Formula	Space group	System	Method	Remark	Surface energy σ [J m-2]
tetragonal ordered CdGe₀.₅Si₀.₅As₂ (102)	I-4	-	r²SCAN+rVV10	-	0.76
monoclinic N₇O₄Si₉ (10-1)	P2₁	-	r2SCAN	-	2.49
trigonal BClS (0001)	P-3m1	-	r²SCAN+rVV10	-	0.14
tetragonal Al₄Zn₃Zr (113)	P4/mmm	-	r2SCAN	-	1.14
tetragonal AlRe₄Ta₃ (213)	I4/mmm	-	r2SCAN	-	3.47
Y3Cu4Si4	Immm	(114) surface	r2SCAN	-	1.51
hexagonal BaCuGa (10-13)	P6₃/mmc	-	r2SCAN	-	0.57
orthorhombic Cu₂GeNi (100)	Pmmn	no spin	r2SCAN	-	1.38
MgHf3N4	I4/mmm	(001) surface	r2SCAN	-	1.57
orthorhombic Al₂InSb₃ (102)	C222	-	r²SCAN+rVV10	-	0.68
Nb3WOs	R-3m	(10-17) surface	r2SCAN	-	3.01
monoclinic OsPt₇Ru₈Sc₁₅V (201)	Cm	-	r2SCAN	-	1.99
GaAl2N3	I-4m2	(100) surface	r2SCAN	-	2.35
tetragonal O₂₀PbSi₉ (110)	I-4	-	r2SCAN	may be polar	1.58
LiCuZnTe2	P-4m2	(112) surface	r2SCAN	-	0.26
Y3ThCu8	Pmm2	(021) surface	r2SCAN	-	1.38
Zr2N	P42/mnm	(110) surface	r2SCAN	-	2.17
KZn8GaAl10S24	P1	(110) surface	r2SCAN	may be polar	0.57
cubic AlLi₂Pt (111)	F-43m	-	r2SCAN	-	0.87
LiAlGeO4	P4122	(001) surface	r2SCAN	-	1.30
trigonal ordered Hg₂TiTe₁.₅S₀.₅ (0001)	P-3m1	-	r2SCAN	-	0.05
Cu3Au-type Ir₃Pa (221)	-	-	r2SCAN	-	2.54
orthorhombic IrOSnTi₆ (101)	Pmn2₁	-	PBEsol	-	1.90
orthorhombic O₃TlV (100)	Pbcm	-	r²SCAN+rVV10	perhaps lowered by a distortion	0.35